{"formula": "hexagonal TaNbPd6", "sg": "P-6m2, #187", "case": "-2% biaxial strain parallel to (11-20)", "xc": "BEEF-vdW", "density of states within about 0.2 eV of the Fermi energy [states/eV per atom]": 0.566}
{"formula": "PtPdGe2", "sg": "Pmn21", "case": "+1.5% biaxial strain in the (001) plane", "xc": "PBEsol+DMFT", "largest local d moment surviving at long times in the paramagnet [μ_B]": 0.019, "highest instantaneous on-site magnetic moment of the d electrons [μ_B]": 0.776, "mass enhancement m*/m": 1.009}